Within r2SCAN+rVV10, an N atom (in C11H24N3Zr; bonded to 2 C and Zr; accepting an H bond from O; one of 2 alike) of reacted ZrCp(NMe2)3 (turned into C11H24N3Zr (with H from the slab, on O)) on amorphous Al$_{2}$O$_{3}$ with a surface OH density of 7.2 nm⁻² (coverage 0.45 per nm²) (remark: one small patch, and a learned potential made the glass; the surface is metastable, as it has a lower form; other products may be lower) is found to have an internuclear distance of the nitrogen-carbon bond of 1.46 Å, an internuclear distance of the nitrogen-zirconium bond of 2.14 Å, a H···A hydrogen-bond length (accepted from O) of 2.04 Å and a vertical position with respect to the top non-H surface atom prior to adsorption of 1.0 Å. Within r2SCAN+rVV10, an N atom (bonded to 2 C and Si, and to In of the surface) of intact adsorbed SiMe3(NMe2) on bare InP (110) substrate (coverage 0.68 per nm²) is found to have an internuclear distance of the nitrogen-carbon bond of 1.48 Å, an internuclear distance of the nitrogen-silicon bond of 1.82 Å, a distance from adsorbate N to the bonded surface In atom of 2.39 Å and a vertical position with respect to the top non-H surface atom prior to adsorption of 1.8 Å. Within r2SCAN+rVV10, an N atom (in C6H18N3Sn; bonded to 2 C and Sn; accepting an H bond from N) of the adsorbed product of the step N-H* + Sn(NMe2)4 → N-Sn(NMe2)3* + HNMe2 on AlN(10-10) with one NH$_{2}$ adsorbed at each top-layer Al site and one H at each top-layer N site (coverage 1.08 per nm²) (remark: the product may have lower forms) is found to have an internuclear distance of the nitrogen-carbon bond of 1.46 Å, an internuclear distance of the nitrogen-tin bond of 2.11 Å, a H···A hydrogen-bond length (accepted from N) of 2.14 Å and a vertical position with respect to the top non-H surface atom prior to adsorption of 1.7 Å. Within r2SCAN+rVV10, an N atom (bonded to 2 C and Si) of intact adsorbed SiMe2(NMe2)2 on bare GaAs (110) substrate (coverage 0.74 per nm²) is found to have an internuclear distance of the nitrogen-carbon bond of 1.45 Å, an internuclear distance of the nitrogen-silicon bond of 1.70 Å and a vertical position with respect to the top non-H surface atom prior to adsorption of 3.1 Å.